DFT results

trigonal HfAl4C4 [P-3m1] by DFT (r2SCAN) -> shear strain at the peak stress 20 %, ideal shear strength of the (001) planes along a 20.08 GPa